Calculated properties

Task: estimate the r²SCAN+rVV10 result for WO3 (Pnma).
Answer: magnetic moment 0.0 μB/atom

Task: estimate the r²SCAN+rVV10 result for Y4Ta16Bi4Sb5O4 (Cmmm).
Answer: magnetic moment 0.0 μB/atom

Q: What does r²SCAN+rVV10 give for cubic Li7MgCu4Ge4 (P-43m, No. 215)?
A: The magnetic moment is 0.0 μB/atom.

Q: What does r2SCAN give for monoclinic CsVSe2 (C2/c, No. 15) (remark: the magnetic order is undecided)?
A: The magnetic moment is 0.5 μB/atom.

Q: What does r²SCANh give for InGaAl8Bi2Sb8 (P3m1)?
A: The magnetic moment is 0.0 μB/atom.

Q: What does r²SCAN+D4 give for GeS (R-3m)?
A: The magnetic moment is 0.0 μB/atom.

Task: estimate the r2SCAN result for VB2O4 (C2/c).
Answer: magnetic moment 0.0 μB/atom

Q: What does r²SCAN+U give for monoclinic Pb2CuGaO4 (P21/c, No. 14)?
A: The magnetic moment is 0.0 μB/atom.

Task: estimate the r2SCAN result for LiBa4CeCd4P7 (R3m).
Answer: magnetic moment 0.0 μB/atom

Q: What does r2SCAN give for rhombohedral Ti4Os3 (R-3, No. 148)?
A: The magnetic moment is 0.0 μB/atom.

Q: What does r²SCAN+rVV10 give for trigonal SbB3N3 (P3, No. 143)?
A: The magnetic moment is 0.0 μB/atom.

Task: estimate the r²SCAN+rVV10 result for Cs3TlI4 (Im-3m).
Answer: magnetic moment 0.0 μB/atom

Q: What does PBEsol give for orthorhombic TiAu3 (Pmmn, No. 59)?
A: The magnetic moment is 0.0 μB/atom.

Task: estimate the r2SCAN result for BeB2O4 (I-42d).
Answer: magnetic moment 0.0 μB/atom

Task: estimate the HSE06 result for monoclinic Cu3PSe3S (Cm, No. 8).
Answer: magnetic moment 0.0 μB/atom

Q: What does r2SCAN give for orthorhombic ScTe2 (Immm, No. 71)?
A: The magnetic moment is 0.0 μB/atom.

Task: estimate the r2SCAN result for tetragonal Sr3YO4 (I4/mmm, No. 139).
Answer: magnetic moment 0.0 μB/atom

Task: estimate the r2SCAN result for tetragonal BaCaMgWN4 (I-4, No. 82).
Answer: magnetic moment 0.0 μB/atom

Q: What does r2SCAN give for rhombohedral CaSc7O4 (R3m, No. 160)?
A: The magnetic moment is 0.1 μB/atom.

Q: What does r2SCAN give for tetragonal Ta7WGe8As8 (P4mm, No. 99)?
A: The magnetic moment is 0.0 μB/atom.

Q: What does r2SCAN give for trigonal Ca4Ti2Ta3N9 (P-3m1, No. 164)?
A: The magnetic moment is 0.0 μB/atom.

Q: What does r2SCAN give for Ni2BeGa (P4/mmm)?
A: The magnetic moment is 0.0 μB/atom.

Q: What does r2SCAN give for tetragonal Ga4Bi3As (I-42m, No. 121)?
A: The magnetic moment is 0.0 μB/atom.

Q: What does r2SCAN give for monoclinic Na2YInSe4 (P2/c, No. 13)?
A: The magnetic moment is 0.0 μB/atom.